Computed values

Within PBEsol ΔSCF on r2SCAN geometries, Ir_Hf in monoclinic hafnium(IV) oxide (charge -1, atom: Hf with 7 O at 2.04 to 2.28 Å, 3.6 Å from the defect) (remark: such values missed their lab check, which had only other elements; the frozen core may make Hf's shifts 10 to 20% too large) is found to have a binding-energy shift of the Hf 4f photoemission peak from its position in the defect-free material of -0.45 eV.